Computed values

At the GGA-PBE level, the (100) surface of rutile TiO2 (space group P42/mnm) (9.3 Å film) shows an average distance from each atom to its closest neighbor of 1.853 Å, a film thickness measured between the outermost atomic centers of 8.910 Å and a closest atom–atom distance of 1.834 Å.
At the GGA-PBE level, a (11-20)-oriented surface of rhombohedral PbSnSeTe (space group No. 160) (slab thickness = 8.7 Å) shows an IP of 4.57 eV.